Computed values

formula  symmetry  functional  remark  surface energy γ [J m-2]
(001)-oriented Ga$_{2}$CuO$_{4}$ surface  P2$_{1}$/m  r2SCAN+U+rVV10  -  1.08
(110)-oriented Al$_{4}$ScRbCSe$_{6}$ surface  F-43m  r2SCAN+rVV10  -  0.80
(201)-oriented Be$_{8}$Ge$_{8}$P$_{15}$N surface  P1  r²SCAN  may be polar  1.20
(118)-oriented TiSi$_{2}$ surface  I4$_{1}$/amd  r²SCAN  -  1.70
(02-21)-oriented IrLa$_{31}$O$_{48}$ surface  R-3  r²SCAN  -  0.75
(001)-oriented Au$_{6}$HfY surface  P4mm  r²SCAN  -  1.04
(001)-oriented Nb$_{9}$As$_{2}$S$_{10}$ surface  P-62m  r²SCAN  -  0.13
(10-1)-oriented MgCaCl$_{4}$ surface  P2/m  r2SCAN+rVV10  -  0.36